| Formula | Symmetry | Functional | net magnetic moment μ [Bohr magnetons per atom] |
|---|---|---|---|
| Mn3Be2Si4 | C2/c, #15 | DFT-r2SCAN | 0.1 |
| FeAl2TeO8 | Cmmm | r2SCAN+U | 0.0 |
| TlGdP2Se6 | P21, #4 | r2SCAN+rVV10 | 0.7 |
| CaLaCoO4 | I4mm | r2SCAN+U | 0.0 |
| Np2Rh3Ir3 | Pmmm, #47 | DFT-r2SCAN | 0.0 |
| Zr3Ti2Co3 | Cmcm | DFT-r2SCAN | 0.0 |
| Hf3ZrN3 | I-43m, #217 | DFT-r2SCAN | 0.1 |
| ordered Hf0.5Zr0.5Zn2 | F-43m, #216 | DFT-r2SCAN | 0.4 |
| ReOF4 | C2/c | r2SCAN+rVV10 | 0.0 |
| Cu3Cr4Te8 | Imm2, #44 | DFT-r2SCAN | 0.8 |
| RbPuVS4 | P21/m | r2SCAN+rVV10 | 0.9 |
| LiMnC | Fddd, #70 | DFT-r2SCAN | 0.0 |